Simulation summary

Task: estimate the TASK result for substitutional Ti at the Si site near the interface between SiO₂ and the polar faces of 4H-SiC (1.3 Å into the 4H-SiC from interface 2, the C face, (000-1), of 4H-SiC against SiO2, at a site bonded to 4 C) (remark: one site in one model; includes a wider rearrangement of the stack; its depth differs with its charge).
Answer: transition level above valence band of 4H-SiC (0/-2) 2.38 eV